Fe2Ni (Pnma) by r2SCAN meta-GGA -> largest atomic magnetic moment 2.95 μB, magnetic polarization J 2.14 T, absolute spin polarisation at the Fermi level 57 %, ferromagnetic stabilization energy relative to the lowest competing magnetic order 151 meV per magnetic atom
YSi5 (I4/mmm) by r2SCAN meta-GGA -> net magnetic moment μ 0.00 μB/atom
Fe2IrNi2 (P-4m2) by r2SCAN meta-GGA -> mass density 11.71 g/cm3, energy above the convex hull of competing phases 62 meV atom⁻¹, crystal binding energy relative to isolated atoms 5.25 eV/atom, N(EF) 0.64 per eV per atom
CaNi5N4 (R-3m) by r2SCAN meta-GGA (remark: the magnetic order is undecided) -> largest atomic magnetic moment 1.10 μB, magnetic polarization J 0.00 T, absolute spin polarisation at the Fermi level 0.00 %
manganese ferrite (R-3) by r2SCAN meta-GGA -> B0 115 GPa; vs measured: MnFe2O4 (spinel, Fd-3m): bulk modulus = 185 GPa
MnNTi (P4/nmm) by r2SCAN meta-GGA -> mass density 5.75 g/cm3, crystal binding energy relative to isolated atoms 5.49 eV/atom, N(EF) 0.426 per eV per atom
Au6LiSn9 (10-11) surface (P3m1) by r2SCAN meta-GGA -> surface energy σ 0.55 J m-2
F8MgMo (P-1) by r²SCAN+rVV10 -> mass density 3.50 g/cm3, energy above the convex hull of competing phases 30 meV atom⁻¹, crystal binding energy relative to isolated atoms 4.52 eV/atom